the gas-phase reaction AuMe(OH2) → AuMe + H2O by PBE0-D3(BJ) => R(Au-O_LG) in the reactant, LG = leaving group 2.228 Å, Σ(Wiberg-Mayer bond orders) to the leaving ligand 0.17, compliance-based force constant of the bond that breaks 84 N/m, Σq_Bader over the atoms of the leaving ligand, reactant state 0.09 e, vertical electronic dissociation energy (unrelaxed fragments) 73 kJ mol⁻¹
the gas-phase reaction AuMe3(thf) → AuMe3 + THF, thf: tetrahydrofuran by PBE0-D3(BJ) => R(Au-O_LG) in the reactant, LG = leaving group 2.222 Å, Σ(Wiberg-Mayer bond orders) to the leaving ligand 0.15, compliance-based force constant of the bond that breaks 90 N/m, Σq_Bader over the atoms of the leaving ligand, reactant state 0.11 e, vertical electronic dissociation energy (unrelaxed fragments) 89 kJ mol⁻¹